We ran DFT-LDA on orthorhombic As3 In4 N1 (space group Pmm2) (+1% biaxial strain in the (010) plane) and found that its E_strain is 1.739 meV atom⁻¹ and its average in-plane stress (tensile positive) is 1.261 GPa.

We ran SevenNet-0 (machine-learned potential) on monoclinic Ge4 Ni3 Ru1 (space group Pm) (+3.6% uniaxial strain along [001], other dimensions held) (remark: doubtful: it relaxed to a cell whose proportions differ from the given one's by over 8%) and found that its E_strain is 7.946 meV atom⁻¹ and its uniaxial stress σ (positive in tension) is 4.967 GPa.

We ran DFT (PBEsol) on tetragonal LaCuOSe (lanthanum copper oxyselenide) (space group P4/nmm) (+1% biaxial strain in the (001) plane) and found that its theoretical energy band gap is 1.43 eV. Experiment gives unstrained LaCuOSe (ZrCuSiAs type, P4/nmm) a band gap of 2.8 eV.

We ran r2SCAN meta-GGA on hexagonal Ba1 Y2 Zr1 (space group P-6m2) (+1% uniaxial strain along [1-100]) and found that its N(E) within ~0.2 eV of E_F is 1.118 states/eV per atom.

We ran rSCAN on rhombohedral Nb3 Sn2 V3 (space group R32) and found that its N(E) within ~0.2 eV of E_F is 1.236 states/eV per atom.

We ran revPBE on PtFe3 (space group P4/mmm) (remark: doubtful) and found that its average Fermi velocity is 2.715 10⁵ m/s.

When orthorhombic Cd8 Nd1 Ni2 Tb1 (space group Cmmm) is calculated with DFT (PBE), the enthalpy of formation is -0.21 eV/atom.

We ran DFT (PBEsol) on a sheet of ZrSeTe and found that its average distance from each atom to its closest neighbor is 2.739 Å, its distance between the outermost atomic planes is 3.381 Å, its a-axis lattice constant is 3.813 Å and its Zr-site bond length averaged over the 6 nearest neighbours is 2.780 Å.